Simulation summary

r²SCAN+rVV10 predicts that tetragonal (P42/nmc) ZrO₂ co-doped with 3.12 at.% Zn and 3.12 at.% W (cation basis) (stress-free, one quasi-random Zr30ZnWO64 cell) has an average length of bonds to W of 1.880 Å.